RPBE//rev-vdW-DF2 gives the decomposition of surface-bound CH3OH to surface-bound CH3O and H on Mo(321) with 1.2 coadsorbed C6H6 per nm² (slab area 1.67 × 10⁻¹⁴ cm² per cell) (remark: any barrier to entering the layer is left out) an Ea,app (from the gas-phase reactant) of 0.11 eV.